Computed values

orthorhombic TaNb2VO8 (Imm2), (010) slab, 10.2 Å film; r²SCAN (remark: not the ground state); near-Fermi-level density of states (DOS, window half-width ≈ 0.2 eV): 0.183 states/eV per atom; spin polarization near the Fermi level: -13.70 %; maximum local spin moment: 2.113 μB